transition state of the gas-phase protolysis Sc(MeCp)3 + CH3OH → Sc(CH3O)(MeCp)2 + MeCpH, singlet path; MeCpH: 1-methylcyclopentadiene; ωB97X-D3(BJ); distance between the Sc and C atoms of the bond being broken: 2.69 angstrom; Mayer bond order for the Sc-C bond being cleaved: 0.56; distance between the H and O atoms of the bond being broken: 1.30 angstrom; Mayer bond order for the H-O bond being cleaved: 0.33; incipient Sc–O bond distance: 2.07 angstrom; Mayer bond order between the bond-forming Sc and O atoms: 0.56